Computed values

Calculations on Zr2Si [R-3m] with DFT-PBE yield a bulk modulus K of 95 GPa.
With DFT (LDA), we obtain for SnGeS2 [#8] a bulk modulus K of 55 GPa.
Calculations on BaMnCu2 [#123] with SevenNet-l3i5 (machine-learned potential) yield a bulk modulus K of 44 GPa.
Calculations on CdHgI4 [#115] with PET-MAD-S 1.6+D3(BJ) (machine-learned potential) yield a bulk modulus K of 14 GPa.
Calculations on YGaN2 [P3m1] with DFT-PBEsol yield a bulk modulus K of 129 GPa.
With MACE-MPA-0 (machine-learned potential), we obtain for MnFeNi2 [#123] a bulk modulus K of 165 GPa.
Experiment gives S (orthorhombic, Fddd) a bulk modulus of 7.7 GPa. With DFT (LDA), we obtain for S [#221] a bulk modulus K of 102 GPa.
With PET-MAD-S 1.6 (machine-learned potential), we obtain for Al4PN3 [P-43m] a bulk modulus K of 169 GPa.
With DFT-PBE, we obtain for PdCd3 [#221] a bulk modulus K of 81 GPa.
Calculations on ZrMoS4 [#187] with GFN1-xTB (tight binding) (remark: doubtful: it relaxed to a cell whose proportions differ from the given one's by over 8%) yield a bulk modulus K of 52 GPa.
As measured, TaC (Fm-3m) has a bulk modulus of 330 GPa. Calculations on TaC [P63/mmc] (started as wurtzite) with PET-OMat-S (machine-learned potential) yield a bulk modulus K of 241 GPa.
Calculations on TaCrC2 [#123] with DFT-r2SCAN yield a bulk modulus K of 288 GPa.